Q: What does DFT (PBE) give for Cd2HgZn3S6 (P3m1)?
A: The cell volume per atom is 23 Å³/atom.

Q: What does r2SCAN meta-GGA give for InGa2AlAs4 (No. 8)?
A: The average distance from the As site to its 4 nearest neighbors is 2.506 Å.

Task: estimate the DFT (PBEsol) result for TaNbRu2 (No. 123).
Answer: cell volume per atom 16 Å³/atom

Q: What does r2SCAN meta-GGA give for TaNbN2 (No. 187)?
A: The density of states within about 0.2 eV of the Fermi energy is 0.167 states/eV per atom and the mean Fermi speed is 4.627 10⁵ m/s.

Q: What does r2SCAN+D3(BJ) give for SiH (No. 164) (-3% (0001) biaxial strain, out-of-plane dimension fixed)?
A: The average nearest-neighbour interatomic distance is 1.485 Å, the shortest bond length from H to its first coordination sphere is 1.485 Å and the distance from H to its farthest first-shell neighbor is 1.485 Å.

Task: estimate the revPBE result for B1 YAs.
Answer: density of states within about 0.2 eV of the Fermi energy 0.111 states/eV per atom

Task: estimate the DFT-LDA result for Sn2SeTe (No. 12) (remark: doubtful: the gap is so narrow that the bands may be crossed or inverted).
Answer: calculated band gap 0.1 eV

Q: What does r2SCAN meta-GGA give for Nb (+2% biaxial strain parallel to (001))?
A: The density of states within about 0.2 eV of the Fermi energy is 1.491 states/eV per atom, the mean Fermi speed is 5.558 10⁵ m/s and the mean biaxial stress (tension positive) is 4.099 GPa.